Simulation summary

RPBE on PBEsol geometries gives interstitial helium atom at the 1/2⟨111⟩ screw dislocation in Mo (space group Im3̄m, no. 229) (b = 1/2⟨111⟩, line direction ⟨111⟩, defect spacing of 8.1 Å along the line) (remark: the same calculation in r2SCAN missed its lab check in other metals) a defect–dislocation binding energy, positive for attraction of 1.16 eV.